Calculated properties

According to r2SCAN+rVV10, the etch step (*Ge)(*GeH)2GeF + H2O(g) → (*Ge)(*GeH)GeF(OH) + *GeH2 (H2O breaking the Ge-Ge chain bond) on hydrogen-terminated germanium (110) with one Ge-H bond per top-layer atom (simulation box with 1.36 nm² in-plane area) has an interatomic distance between the newly bonded Ge and O atoms in the product of 1.80 Å and an interatomic distance between the newly bonded Ge and H atoms in the product of 1.55 Å.
At the r2SCAN+rVV10 level, the etch step (*Ge)2Ge(OH)2 + H2O(g) → (*Ge)Ge(OH)3 + *GeH (H2O breaking the Ge-Ge back bond; once the site has reacted with 1 H2O) on Si0.5Ge0.5(100)-(2×1), with one H on each dimer atom (1.22 nm² cell) (remark: one random arrangement of the alloy) shows a new germanium–oxygen bond length in the product of 1.79 Å and a new germanium–hydrogen bond length in the product of 1.53 Å.